According to r2SCAN, W on Al's site in OsAl [Pm-3m] (rich limits set by the pure elements or spontaneous vacancies, ignoring other compounds) (remark: not checked against measurements) has a solution energy (Os-rich, W from bulk W) of -0.81 eV and a solution energy (Al-rich, W from bulk W) of 0.07 eV.
According to HSE06 on r2SCAN geometries, an extra Y atom in organosilicate low-k glass (SiCOH) with one methyl group bonded to each Si (defect charge +1, E$_F$ at mid-gap, mean over cells (lowest-energy site in each)) (remark: not checked against measurements; the glass is a bond-switching model) has a solution energy (against a free Y atom) of -4.65 eV.
At the r2SCAN level, Au on Al's site in ScAl [Pm-3m] (remark: not checked against measurements) shows a solution energy (against bulk Au and bulk Al) of -0.44 eV.
At the PBEsol on r2SCAN geometries level, an extra Ga atom in amorphous Y2O3 (charge 0, mean over cells' lowest sites) (remark: not checked against measurements; a learned potential made the glass; the glass settled further in some cells) shows a solution energy (against bulk Ga) of 1.24 eV and a solution energy (against a free Ga atom) of -1.83 eV.